DFT results

crystal, symmetry, method, net magnetic moment μ [Bohr magnetons per atom]
Bi2ReO6Cl, P-3m1, r2SCAN+rVV10, 0.00